Within HSE06, TlPb₂YBr₈ in P2/m is found to have a theoretical energy band gap of 3.44 eV.

ZnMnTeO₆ in P-31c was studied in HSE06, where its theoretical energy band gap equals 3.81 eV.

Within HSE06, ordered MgHf₀.₅Zr₀.₅N₂ in P2/m is found to have a theoretical energy band gap of 2.10 eV.

K₃Er₂SbTe₆ in C2/m was studied in HSE06 (remark: 4f levels left out), where its theoretical energy band gap equals 2.50 eV.

La₃Ni₂PtZn₃ in P-62m was studied in r²SCAN, where its theoretical energy band gap equals 0.00 eV.

HfPt₅Si in P4/mmm was studied in HSE06, where its theoretical energy band gap equals 0.00 eV.

Within r2SCAN+rVV10, NaBNH5 in Pbca is found to have a theoretical energy band gap of 4.51 eV.

Within HSE06, SnWF5 in C2/c is found to have a theoretical energy band gap of 2.83 eV.

Within HSE06, KTl2UI6 in R3 is found to have a theoretical energy band gap of 2.99 eV.

Y₆Si₂SbSe₃ in C2/m was studied in r2SCAN+rVV10, where its theoretical energy band gap equals 0.00 eV.

K4Sr2TiAs4 in Cc was studied in r2SCAN+rVV10, where its theoretical energy band gap equals 1.60 eV.

Within HSE06, C₁₄H₁₀N₂O₄S in P-1 is found to have a theoretical energy band gap of 3.04 eV.

Within HSE06, ordered CaSe₀.₇₅S₀.₂₅ in P2/c is found to have a theoretical energy band gap of 3.02 eV.

Within HSE06, rock-salt ZrC in Fm-3m is found to have a theoretical energy band gap of 0.00 eV.

Within r²SCAN, plutonium diboride in P6/mmm is found to have a theoretical energy band gap of 0.00 eV.

CeBiSe₂F₂ in R-3m was studied in HSE06, where its theoretical energy band gap equals 1.97 eV.

Within HSE06, Tc₂Br₃F₃ in P2/c is found to have a theoretical energy band gap of 2.49 eV.

ordered Sr₀.₂₅Ca₀.₇₅TiO₃ in Pm was studied in r²SCAN, where its theoretical energy band gap equals 2.73 eV.

La2Pd2O5 in P42/m was studied in r²SCAN, where its theoretical energy band gap equals 1.47 eV.

Within HSE06, L21 Ni₂ZrSn is found to have a theoretical energy band gap of 0.00 eV. Measurements on it find a band gap of 0 eV (Heusler, a metal, no gap).

LiNiBr₄ in P2₁/c was studied in HSE06, where its theoretical energy band gap equals 0.55 eV.

Within HSE06, MnTi₂O₅ in Cmcm is found to have a theoretical energy band gap of 2.83 eV.

Within HSE06, SrHfWO₆ in P-31c is found to have a theoretical energy band gap of 5.03 eV.

Within HSE06, ZnVO(SeO₃)₂ in P2₁/c is found to have a theoretical energy band gap of 3.46 eV.

Within HSE06, zinc platinocyanide in P4₂/mcm is found to have a theoretical energy band gap of 5.52 eV.

Within HSE06, Cs₂TlI₃ in Immm is found to have a theoretical energy band gap of 4.13 eV.

Within HSE06, Ti3BrCl7 in P1 is found to have a theoretical energy band gap of 1.53 eV.

Within HSE06, zinc metaarsenite in P4₂/mbc is found to have a theoretical energy band gap of 4.19 eV.

Within HSE06, Na₃Sc₃USe₈ in R-3m is found to have a theoretical energy band gap of 2.12 eV.

Sr3Ca2Si2N6 in C2/c was studied in HSE06, where its theoretical energy band gap equals 2.86 eV.

Within HSE06, Na4PbSi2Se6 in C2 is found to have a theoretical energy band gap of 2.72 eV.

Within HSE06, Rb₄PdAs₂S₈ in P-1 is found to have a theoretical energy band gap of 2.84 eV.